Simulation summary

| compound | symmetry | system | functional | remark | result |
|---|---|---|---|---|---|
| Br2Cd | R-3m, rhombohedral | 2D slab, N = 3 layers | DFT (LDA) | - | effective mass of electrons 0.26 m_e |
| As2BiS3Y6 | P-1, triclinic | neutral As_S defect (site 1 of 2), relative to the pure elements, supercell of 36 atoms | DFT-PBEsol | - | formation energy E_f 1.1 eV |
| Br6Ge2Pb | - | neutral V_Br defect (next to 2 Ge and 1 Pb) in a sheet, supercell size: 27 atoms | DFT-PBEsol | - | electron affinity 4.7 eV |
| As2S2Ti7 | Imm2, orthorhombic | O_S defect, 1 of 6 replaced | hybrid DFT (HSE06) | - | ΔE_sub 0.1 eV |
| NaO | P63/mmc, hexagonal | (11-20) surface plane, film 3.7 angstroms in thickness | DFT-PBEsol | doubtful: two programs disagree under PBEsol | electron affinity 1.1 eV |
| Sr4In2Ga | R-3m | (10-11) surface, 9.5 Å film | r2SCAN+D4 | - | workfunction 2.7 eV |
| SeV2 | P4/nmm, tetragonal | 2D slab, number of layers: 1 | r2SCAN+D3(BJ) | - | energy of cleavage 0.8 J m⁻² |
| marcasite-type NiSe2 | - | (001) surface plane, film 5.4 angstroms in thickness | hybrid DFT (HSE06) | - | density of states within about 0.2 eV of the Fermi energy 0.290 states/eV per atom |